DFT (r2SCAN) gives N/PdSi(010), MnP-type substrate, one adsorbed N atom per cell (cell cross-section parallel to the surface: 137 Å²) a mean Pd-N bond length between added atoms and the substrate of 2.40 Å and a mean Si-N bond length between added atoms and the substrate of 1.73 Å.